First-principles data

Crystal	Space group	Case	Method	Aluminum-27 nuclear quadrupole coupling eQV_zz/h [MHz]	Integrated spin magnetization in the atom's Voronoi volume [electrons]
wurtzite AlN	P63mc	Ge on Al's site next to Ti on Al's site, charge -1, spin 1/2, about Cs symmetry, nucleus: Al with 4 N at 1.86 to 1.90 Å, 3.32 Å from the atom with the most spin, mean of 2 alike	PBEsol on HSE06 geometries	-2.48	0.007
θ-aluminum oxide	C2/m	oxygen–aluminum divacancy (V_O–V_Al), charge -2, spin 1/2, on the Al site with 4 O at a mean 1.77 Å and the O site with 3 Al at a mean 1.83 Å, about Cs symmetry, nucleus: Al with 6 O at 1.81 to 2.08 Å, part of the defect, 7.56 Å from the atom with the most spin	PBEsol on HSE06 geometries	-11.6	0.000